crystal, case, method, remark, result
a-HfO2 with a surface OH coverage of 6.7 per nm², "reaction HfCl4 → HfCl3* + Cl* at a full inhibitor layer of octylphosphonic acid (bound by OctPO3H2 + OH* → PC8H17O3* + H* + H2O; 5.0 per nm²), supercell area 1.19 nm², p_gas = 10 Pa", transition-state theory on HSE06-D3(BJ)//r²SCAN+rVV10, "not checked against measurements; from a constrained structure, not a true saddle; one patch of a glass that a learned potential made; the final products' energy is unknown; the reference layer relaxed to a lower form; with estimated vibrations", "log₁₀ of the net reaction rate per surface site (s⁻¹) at 150 °C, side reactions ignored -36.6; log₁₀ of the net reaction rate per surface site (s⁻¹) at 250 °C, side reactions ignored -29.9; log₁₀ of the net reaction rate per surface site (s⁻¹) at 350 °C, side reactions ignored -25.4"
pristine W(110), "reaction [C4H9S]* + HfCp2Me2 → Me* + [C4H9S]Hf(C5H5)2Me (HfCp2Me2 = bis(cyclopentadienyl)dimethylhafnium) at a full inhibitor layer of butanethiol (bound by BuSH → C4H9S* + ½ H2; 6.1 per nm²), supercell area 1.48 nm², p_gas = 10 Pa", transition-state theory on r²SCAN+rVV10, "not checked against measurements; from a constrained structure, not a true saddle; the final products' energy is unknown; with estimated vibrations", "log₁₀ of the net reaction rate per surface site (s⁻¹) at 150 °C, side reactions ignored -95.7; log₁₀ of the net reaction rate per surface site (s⁻¹) at 250 °C, side reactions ignored -78.1; log₁₀ of the net reaction rate per surface site (s⁻¹) at 350 °C, side reactions ignored -66.2"
pristine Ru(0001), "reaction Ru(tmm)(CO)3 → Ru(tmm)(CO)2* + CO* (Ru(tmm)(CO)3 = tricarbonyl(trimethylenemethane)ruthenium) at a full inhibitor layer of benzenethiol (bound by PhSH → C6H5S* + ½ H2; 1.9 per nm²), supercell area 1.57 nm², p_gas = 10 Pa", transition-state theory on rev-vdW-DF2//r²SCAN+rVV10, "not checked against measurements; from a constrained structure, not a true saddle; the inhibitors move aside, over an unknown barrier; the product can fall back, so it assumes a further step that takes 1 s; the top may be a constrained point on the way into the layer; with estimated vibrations", "log₁₀ of the net reaction rate per surface site (s⁻¹) at 150 °C, side reactions ignored -8.1; log₁₀ of the net reaction rate per surface site (s⁻¹) at 250 °C, side reactions ignored -9.3; log₁₀ of the net reaction rate per surface site (s⁻¹) at 350 °C, side reactions ignored -10.1"
bare TiN(100), "reaction Mo(cht)(CO)3 → C10H7MoO3* + H* (by C-H scission, on the surface's metal atoms; Mo(cht)(CO)3 = tricarbonyl(cycloheptatriene)molybdenum) at a full inhibitor layer of pyridine (bound by pyridine → C5H4N* + ½ H2; 4.5 per nm²), less one molecule per cell,, 1.78 nm² cell, gas at 10 Pa", transition-state theory on optB88-vdW//r²SCAN+rVV10, "not checked against measurements; a product has no bond to the surface, and might desorb; assumes that the H is carried off; its electronic state is in doubt; with estimated vibrations", "log₁₀ of the net reaction rate per surface site (s⁻¹) at 150 °C, side reactions ignored -21.6; log₁₀ of the net reaction rate per surface site (s⁻¹) at 250 °C, side reactions ignored -18.1; log₁₀ of the net reaction rate per surface site (s⁻¹) at 350 °C, side reactions ignored -15.7"
amorphous SiO2 (4.1 OH per nm²) after chemisorption of cyclopentadienylcobalt dicarbonyl as O-Co(CO)2* at O-H* sites with release of CpH, "reaction Co(CO)2* + H2 → Co(CO)(H2)* + CO, supercell area 1.45 nm², p_gas = 10 Pa", transition-state theory on optB88-vdW//r²SCAN+rVV10, not checked against measurements; a lower path may exist; no saddle was found; one patch of a glass that a learned potential made; the precursor's own reaction is doubtful; the slab has a lower form, "log₁₀ of the net reaction rate per surface site (s⁻¹) at 150 °C, side reactions ignored -11.6; log₁₀ of the net reaction rate per surface site (s⁻¹) at 250 °C, side reactions ignored -8.3; log₁₀ of the net reaction rate per surface site (s⁻¹) at 350 °C, side reactions ignored -6.2; log₁₀ of the net reaction rate per surface site (s⁻¹) at 450 °C, side reactions ignored -4.6"
pristine Cu(111), "reaction HfCp(OMe)3 → C8H13HfO3* + H* (by C-H scission; HfCp(OMe)3 = (cyclopentadienyl)trimethoxohafnium), supercell area 0.88 nm², p_gas = 10 Pa", transition-state theory on optB88-vdW//r²SCAN+rVV10, r2SCAN+rVV10 missed its lab check on sticking probabilities; assumes that the H is carried off; crowded by its periodic images, "log₁₀ of the net reaction rate per surface site (s⁻¹) at 150 °C, side reactions ignored -5.7; log₁₀ of the net reaction rate per surface site (s⁻¹) at 250 °C, side reactions ignored -5.3; log₁₀ of the net reaction rate per surface site (s⁻¹) at 350 °C, side reactions ignored -5.0; log₁₀ of the net reaction rate per surface site (s⁻¹) at 450 °C, side reactions ignored -4.7"